Computed values

| Compound | Space group | System | Theory | Result | experiment |
|---|---|---|---|---|---|
| TiO2 | Fd-3m | -0.75% biaxial strain in the (110) plane | GGA-PBE | electron band mass 0.91 m_e | unstrained TiO2 (anatase, I41/amd): electron mass = 1 m_e (smallest effective mass, slightly oxygen-deficient) |
| Zr5C2N3 | R-3m, No. 166 | +1.2% isotropic strain within the (0001) plane | LDA | N(E) within ~0.2 eV of E_F 0.249 states/eV per atom | - |